Calculated properties

- ordered Sn₀.₂₅Ge₀.₂₅Si₀.₅O₂ (Imm2): DFT (PBE) (remark: doubtful: the cell and its end members may not have kept one structure) energy of mixing from GeSiO4 and SnSiO4 in the I41md structure 20.24 meV/atom